HSE06 run on HfTiNi2 [P21/m], (010) surface, 5.9 Å film finished: calculated band gap = 0.00 eV
HSE06 run on AgRbC2 [#123] finished: lattice constant a = 4.553 Å, lattice constant c = 5.315 Å, density = 3.276 g/cm³, mean distance to the nearest neighbour = 1.948 Å, shortest distance between two atoms = 1.237 Å
r2SCAN run on PdCuSn [I4/mmm] finished: volume = 16.6 Å³ per atom
mBEEF run on SnNiSb [#31], (110) facet, 8.7 Å thin film finished: density of states within about 0.2 eV of the Fermi level = 0.429 states/eV per atom
r2SCAN run on AgMgRbTe2 [#119], (100) facet, 9.0 Å thin film finished: electron affinity = 2.50 eV
rVV10 run on IrB2 [#59] (remark: doubtful: it includes the strain energy of another functional's geometry) finished: energy of formation = -0.02 eV per atom
PBEsol run on Bi2Sn3PdSr3, (10-10)-oriented slab, ca. 14 Å thick, in the ordered crystal's own setting, outermost Sr sites occupied by Ba finished: density of states within about 0.2 eV of the Fermi level = 0.362 states/eV per atom
BLYP run on IrCa6Sr2 [#225] finished: density of states within about 0.4 eV of the Fermi level = 0.749 states/eV per atom
r2SCAN+SOC run on Si2Te3, neutral point defect Si_Te in a sheet, 30-atom supercell, Si-rich conditions (remark: doubtful: it includes the strain energy of another functional's geometry) finished: defect formation energy = 1.65 eV
r2SCAN run on Cu3Ni4Co [#1] finished: volume = 10.9 Å³ per atom
r2SCAN+rVV10 run on Na2MnGeO4 [Pc], neutral Na vacancy (site 1 of 2), 32-atom cell finished: net spin moment of the cell = 19 μB, largest spin moment on one atom = 4.093 μB
HSE06 run on Ruddlesden-Popper Al2Gd2SrO7, neutral point defect V_O (site 1 of 3), 48-atom supercell, referenced to the pure elements (remark: doubtful: it includes the strain energy of another functional's geometry) finished: defect formation energy = 7.47 eV